Gd,Ga-codoped t-Hf₀.₅Zr₀.₅O₂ (P42/nmc) with 3.12% Gd and 3.12% Ga on the cation sublattice and 1.56% of O sites vacant for charge compensation, zero stress, one Hf₁₅Zr₁₅GdGaO₆₃ special quasirandom structure (SQS) by r²SCAN+rVV10 (remark: not checked against measurements; the tetragonal cell is distorted, and is tetragonal only on average) -> Hill-averaged bulk modulus 177 GPa, shear modulus (Voigt–Reuss–Hill average) 56 GPa
an extra Ca atom in fluorosilicate glass (SiOF) with 7% F, charge +2, Fermi level at mid-gap, mean over cells' lowest sites by PBEsol on r²SCAN geometries (remark: not checked against measurements; the glass is a bond-switching model) -> formation energy in the Ca-rich limit (bulk Ca reference) -1.76 eV, solution energy relative to a free calcium atom -3.87 eV
vanadium on W's site beside a vacancy of S in free-standing monolayer 2H-WS2 by rev-vdW-DF2 (remark: not checked against measurements) -> formation energy when neutral (from bcc V, bcc W and α-S) 2.96 eV
reduced-density amorphous InGaZnO₄ (ρ = 5.24 g cm⁻³), O atom (bonded to 2 In, 1 Ga and 1 Zn; 3.32 Å from the defect) at interstitial H (charge -1; as a hydroxyl; nearest metals Ga at 2.5 Å, In at 2.6 Å, In at 2.9 Å, Ga at 2.9 Å and In at 3.0 Å) by r²SCAN (remark: not checked against measurements; a learned potential made the glass; metals trap two of the electrons, and in HSE06 such forms are almost never as stable as charge +1; includes a lasting rearrangement of the glass; without the cell's charged background, about 0.2 eV higher per unit of positive charge; with the core hole its sign may differ) -> initial-state O 1s binding energy relative to the average for oxygen in the defect-free film 0.09 eV, ΔEB(O 1s, initial state) with respect to the same site in the defect-free cell -0.39 eV
gas-phase reaction Ru(thd)2(CO)2 → Ru(thd)2(CO) + CO, thd: 2,2,6,6-tetramethyl-3,5-heptanedionato by a collision-limit estimate on ωB97M(2)//PBE0-D3(BJ) (remark: not checked against measurements) -> log10 of the upper limit to the high-pressure-limit rate constant (s⁻¹) at 200 °C -1.8, log10 of the upper limit to the high-pressure-limit rate constant (s⁻¹) at 300 °C 1.7, log10 of the upper limit to the high-pressure-limit rate constant (s⁻¹) at 400 °C 4.1
amorphous ternary oxide containing gallium and zinc in a mole ratio of 1 to 2, O atom (neighbours Ga at 1.82 Å (which has 4 O), Zn at 2.00 Å (4 O), Zn at 2.09 Å (5 O), Ga at 2.14 Å (5 O); 3.15 Å from the defect) at an O vacancy holding two H (charge 0; as two H on metals; the missing O was bonded to 2 Ga and 1 Zn; nearest metals Ga at 1.8 Å, Zn at 2.0 Å, Zn at 2.5 Å, Zn at 2.6 Å and Zn at 3.5 Å) by HSE06 ΔSCF on r²SCAN geometries (remark: not checked against measurements; a learned potential made the glass; includes a lasting rearrangement of the glass) -> O 1s binding energy relative to the average for oxygen in the defect-free film 0.09 eV
adsorbed ClF₃ on unpassivated Ge(100) with a p(2×2) buckled-dimer reconstruction, coverage 0.78 per nm², reacted: split into Cl (on Ge) and 3 × F (on Ge), 3 Cl-F bonds opened by ωB97M-V//r²SCAN+rVV10 (remark: the same calculation in r2SCAN+rVV10 missed its lab check) -> adsorption energy of the reacted state relative to the gas-phase molecule (negative if exothermic) -11.84 eV
saddle point for the gas-phase TaI₅ + SiH₂Cl₂ → Ta(SiHCl₂)I₄ + HI silylation reaction, reaction path with 2S+1 = 1 by ωB97X-D3(BJ) -> d(Ta–I) of the breaking bond 3.47 Å, MBO(Ta–I) for the breaking bond 0.36, d(H–Si) of the breaking bond 1.93 Å, MBO(H–Si) for the breaking bond 0.14, r_Ta–Si (forming bond) 2.65 Å, MBO of the forming Ta–Si bond 0.76
ScF₃(100), fivefold site, reaction Sc* + F* + SiCl4(g) → ScCl* + SiFCl3(g) at a top Sc atom (originally bonded to 5 F), lateral cell area of 1.62 nm² by rev-vdW-DF2//r²SCAN+rVV10 (remark: not checked against measurements) -> reaction energy of ligand uptake -0.35 eV
ZrSiO4 (I41/amd), N on O's site, charge 0, spin 1/2, about Cs symmetry, nucleus: O with 1 Si at 1.63 Å and 2 Zr at 2.13 to 2.29 Å, 2.86 Å from the atom with the most spin, mean of 2 alike by r²SCAN on HSE06 geometries -> ¹⁷O quadrupole coupling constant -2.63 MHz, spin density integrated over the atom's Voronoi cell 0.009 electrons
SiO₂(101) surface (α-cristobalite) bearing 4.9 OH/nm² as single silanols, reaction O-SiCl3* + H2O + H2O → O-SiCl2(OH)* + HCl + H2O (co-reactant's ligand exchange; following O-H* + SiCl4 → O-SiCl3* + HCl; the grafted Si is bonded to one O of the surface), 1.63 nm² slab cell by HSE06-D3(BJ)//r²SCAN+rVV10 (remark: not checked against measurements) -> co-adsorption energy of the two molecules in the initial state, with negative values meaning binding -1.46 eV, reaction energy with both reactants and products at infinite separation -0.06 eV, energy change from the separated reactants to the separated products, at the energetically preferred site found -0.39 eV, reaction energy excluding product desorption (separated reactants to adsorbed products) -1.07 eV, energy cost of releasing both volatile products from the surface into the gas phase 1.02 eV
the transition state of the gas-phase reaction MoCl5 + SiH(OSiH3)3 → MoHCl4 + SiCl(OSiH3)3, doublet path; second reactant: a molecular model of a hydride; surface modeled: silica by ωB97X-D3(BJ) -> r_Si–Cl (forming bond) 2.51 Å, MBO of the forming Si–Cl bond 0.46